amorphous In-Ga-Zn oxide (In:Ga:Zn = 2:1:2), O atom (bonded to 2 In and 2 Ga at 1.89 to 2.48 Å), defect-free, quenched sample 7 by r²SCAN (remark: such values missed their lab check; a learned potential made the glass) => quadrupole coupling C_Q of ¹⁷O 1.93 MHz, field-gradient asymmetry η 0.45
amorphous ternary oxide containing indium and gallium in a mole ratio of 3 to 1, O atom (bonded to 3 In and 1 Ga at 1.89 to 2.28 Å), defect-free, quenched sample 5 by r²SCAN (remark: such values missed their lab check; a learned potential made the glass) => quadrupole coupling C_Q of ¹⁷O 1.68 MHz, field-gradient asymmetry η 0.61
amorphous ternary oxide containing indium and zinc in a mole ratio of 2 to 1, O atom (of a hydroxyl; neighbours In at 2.20 Å (which has 5 O), In at 2.32 Å (6 O), In at 2.41 Å (6 O); H at 1.027 Å; 1.03 Å from the defect) at an O vacancy holding two H (charge +2; as one H on metal and a hydroxyl; the missing O was bonded to 2 In and 2 Zn; nearest metals Zn at 2.2 Å, In at 2.2 Å, Zn at 2.3 Å, In at 2.6 Å and In at 2.9 Å) by LAK on r2SCAN geometries (remark: such values missed their lab check; a learned potential made the glass; includes a lasting rearrangement of the glass; the sign means little, as η is near 1) => quadrupole coupling C_Q of ¹⁷O 3.17 MHz, field-gradient asymmetry η 0.93
amorphous ternary oxide containing indium and zinc in a mole ratio of 5 to 1, O atom (bonded to 3 In and 1 Zn; 3.66 Å from the defect) at interstitial H (charge +1; as a hydroxyl; nearest metals In at 2.6 Å, In at 2.6 Å, In at 2.6 Å, In at 2.8 Å and In at 3.4 Å) by r²SCAN (remark: such values missed their lab check; a learned potential made the glass) => quadrupole coupling C_Q of ¹⁷O 2.64 MHz, field-gradient asymmetry η 0.37
a-In–Ga–Zn–O with cation ratio In:Ga:Zn = 3:2:1, O atom (bonded to 1 In and 2 Ga; 2.58 Å from the defect) at an O vacancy (charge +2; the missing O was bonded to 3 In and 1 Ga; nearest metals In at 2.3 Å, In at 2.4 Å, Ga at 2.4 Å, In at 2.5 Å and Ga at 3.7 Å) by HSE06 on r2SCAN geometries (remark: such values missed their lab check; a learned potential made the glass) => quadrupole coupling C_Q of ¹⁷O 4.86 MHz
a-In–Ga–Zn–O with cation ratio In:Ga:Zn = 2:3:1, O atom (bonded to 3 In and 1 Zn; to 3 In without the defect; 3.51 Å from the defect) at an O vacancy holding one H (charge +1; as H on metal; the missing O was bonded to 2 In and 2 Ga; nearest metals In at 2.1 Å, Ga at 2.2 Å, Ga at 2.4 Å, In at 2.5 Å and Zn at 2.9 Å) by HSE06 on r2SCAN geometries (remark: such values missed their lab check; a learned potential made the glass) => quadrupole coupling C_Q of ¹⁷O 4.99 MHz
amorphous ternary oxide containing indium and gallium in a mole ratio of 1 to 2, O atom (bonded to 1 In and 2 Ga at 1.85 to 2.17 Å), defect-free, quenched sample 4 by HSE06 on r2SCAN geometries (remark: such values missed their lab check; a learned potential made the glass) => quadrupole coupling C_Q of ¹⁷O 5.35 MHz
a-In–Ga–Zn–O with cation ratio In:Ga:Zn = 1:3:2, O atom (bonded to 3 Ga; 2.95 Å from the defect) at an O vacancy holding one H (charge +1; as H on metal; the missing O was bonded to 3 Ga; nearest metals Ga at 1.8 Å, Ga at 1.8 Å, Ga at 3.3 Å, Ga at 3.4 Å and Ga at 3.4 Å) by r²SCAN (remark: such values missed their lab check; a learned potential made the glass) => quadrupole coupling C_Q of ¹⁷O 5.41 MHz, field-gradient asymmetry η 0.33
amorphous ternary oxide containing gallium and zinc in a mole ratio of 1 to 2, O atom (bonded to 1 Ga and 2 Zn; 3.50 Å from the defect) at an O vacancy holding one H (charge -1; as H on metal; the missing O was bonded to 3 Ga; nearest metals Ga at 1.5 Å, Ga at 1.9 Å, Ga at 2.0 Å, Zn at 2.5 Å and Zn at 3.4 Å) by HSE06 on r2SCAN geometries (remark: such values missed their lab check; a learned potential made the glass; it may ionize in a larger cell; metals trap two of the electrons, and in HSE06 such forms are almost never as stable as charge +1) => quadrupole coupling C_Q of ¹⁷O 5.96 MHz
a-In–Ga–Zn–O with cation ratio In:Ga:Zn = 1:3:6, O atom (bonded to 1 In, 1 Ga and 1 Zn; 2.90 Å from the defect) at an O vacancy (charge 0; the missing O was bonded to 1 In, 1 Ga and 2 Zn; nearest metals Zn at 1.6 Å, Zn at 1.7 Å, In at 2.2 Å, Ga at 2.4 Å and Zn at 2.8 Å) by HSE06 on r2SCAN geometries (remark: such values missed their lab check; a learned potential made the glass) => quadrupole coupling C_Q of ¹⁷O 5.67 MHz
a-In–Ga–Zn–O with cation ratio In:Ga:Zn = 3:1:1, O atom (bonded to 4 In; 2.93 Å from the defect) at an O vacancy (charge +2; the missing O was bonded to 2 In and 1 Ga; nearest metals Ga at 2.1 Å, In at 2.2 Å, In at 2.3 Å, In at 3.2 Å and Zn at 3.3 Å) by LAK on r2SCAN geometries (remark: such values missed their lab check; a learned potential made the glass; includes a lasting rearrangement of the glass) => quadrupole coupling C_Q of ¹⁷O 1.78 MHz
amorphous ternary oxide containing indium and gallium in a mole ratio of 2 to 1, O atom (bonded to 3 In and 1 Ga at 1.94 to 2.31 Å), defect-free, quenched sample 8 by r²SCAN (remark: such values missed their lab check; a learned potential made the glass) => quadrupole coupling C_Q of ¹⁷O 2.76 MHz, field-gradient asymmetry η 0.41
amorphous In-Ga-Zn oxide (In:Ga:Zn = 5:1:6), O atom (bonded to 1 In and 3 Zn; 2.82 Å from the defect) at two interstitial H from a split H2 (charge 0; as one H on metal and a hydroxyl; the metals nearest to either H are Zn at 1.7 Å, Zn at 1.8 Å, In at 2.7 Å, Zn at 2.7 Å and Zn at 2.7 Å) by HSE06 on r2SCAN geometries (remark: such values missed their lab check; a learned potential made the glass) => quadrupole coupling C_Q of ¹⁷O -2.41 MHz
amorphous In-Ga-Zn oxide (In:Ga:Zn = 10:1:1), O atom (bonded to 4 In; 3.56 Å from the defect) at interstitial H (charge -1; as a hydroxyl; nearest metals In at 2.4 Å, In at 2.7 Å, In at 2.8 Å, Ga at 2.9 Å and In at 3.4 Å) by HSE06 on r2SCAN geometries (remark: such values missed their lab check; a learned potential made the glass; the structure isn't a minimum in HSE06; it may ionize in a larger cell; metals trap two of the electrons, and in HSE06 such forms are almost never as stable as charge +1; includes a lasting rearrangement of the glass) => quadrupole coupling C_Q of ¹⁷O 2.04 MHz
amorphous InGaZnO<sub>4</sub>, O atom (bonded to 1 In, 2 Ga and 1 Zn; 3.19 Å from the defect) at an O vacancy with one H 2.6 Å away (charge -1; as H on metal; the missing O was bonded to 1 In, 1 Ga and 1 Zn; the metals nearest to the vacant site are In at 1.5 Å, Ga at 1.6 Å, Ga at 2.6 Å, Ga at 3.5 Å and Ga at 3.6 Å) by LAK on r2SCAN geometries (remark: such values missed their lab check; a learned potential made the glass; the structure isn't a minimum in HSE06; metals trap two of the electrons, and in HSE06 such forms are almost never as stable as charge +1) => quadrupole coupling C_Q of ¹⁷O -1.89 MHz
amorphous ternary oxide containing indium and gallium in a mole ratio of 1 to 1, O atom (bonded to 2 In and 1 Ga; 3.30 Å from the defect) at an O vacancy with one H 3.2 Å away (charge -1; as H on metal; the missing O was bonded to 1 In and 2 Ga; the metals nearest to the vacant site are In at 1.7 Å, Ga at 1.7 Å, Ga at 2.2 Å, Ga at 2.6 Å and Ga at 3.5 Å) by r²SCAN (remark: such values missed their lab check; a learned potential made the glass; metals trap two of the electrons, and in HSE06 such forms are almost never as stable as charge +1; includes a lasting rearrangement of the glass) => quadrupole coupling C_Q of ¹⁷O 3.82 MHz, field-gradient asymmetry η 0.49